DFT results

Ta₂ZnGa₃ (R3̄m)
functional: rev-vdW-DF2
volume: 15.1 Å³/atom